Calculations on Co3AgCu2 (Pm) with DFT-PBEsol yield a magnetic moment of 0.81 μB per atom. With DFT (LDA), we obtain for CuV2F12 (P-1) a magnetic moment of 0.07 μB per atom. With DFT-r2SCAN, we obtain for a (100)-oriented slab of MoRu2Ni (~8 Å thick ({11-20} of the parent hexagonal lattice), outermost Ni replaced by Co) a magnetic moment of 0.21 μB per atom. Calculations on a (110)-oriented slab of Zr8Sn (slab thickness ca. 14 Å, Miller indices {100} in the underlying cubic lattice, Ti substitution at the outermost Zr positions) with HSEsol yield a magnetic moment of 0.66 μB per atom. Calculations on CoPtAl2 (P21) with DFT (LDA) yield a magnetic moment of 0.00 μB per atom. Calculations on Ti8V3CrIr4 (Pm-3m) with SOGGA11 yield a magnetic moment of 0.00 μB per atom. Calculations on a (11-20)-oriented surface of trigonal Mg2NiO3 (P-3m1, trigonal) (film thickness 8.9 Å) with MS-PBEl yield a magnetic moment of 0.33 μB per atom. With r2SCAN+rVV10, we obtain for a (100)-oriented surface of tetragonal Mn3Co4Ga (I4/mmm, tetragonal) (film thickness 6.0 Å) a magnetic moment of 2.09 μB per atom.